Computed values

bare Co(0001) surface, surface Co atom (bonded to 9 Co, and to Cl of the adsorbate; 0.1 Å above the adsorbate-free surface's top heavy atom; one of 5 alike) beside reacted SiCl4 (split into Cl2Si (on Co) and 2 × Cl (on Co)), adsorption density 1.19 nm⁻²
functional: r2SCAN on r2SCAN+rVV10 geometries
remark: other products may be lower
Bader charge of Co (ground state): 0.13 e
Bader charge of Co (with the core hole, counting its charge): 0.01 e
local spin moment of Co (ground state): 1.84 μB
local spin moment of Co (with the core hole): 0.51 μB
range of the initial-state Co 2p3/2 shifts over the like atoms (highest less lowest): 0.09 eV

CoSi2(111) (bare, Si-Co-Si termination), surface Co atom (bonded to 7 Si, and to C of the adsorbate; 0.3 Å below the adsorbate-free surface's top heavy atom) beside reacted Co(CO)3(NO) (split into C2CoNO3 (on Co and Si) and CO (on Co)), adsorption density 0.91 nm⁻²
functional: r2SCAN on r2SCAN+rVV10 geometries
remark: other products may be lower
Bader charge of Co (ground state): -0.63 e
Bader charge of Co (with the core hole, counting its charge): -0.45 e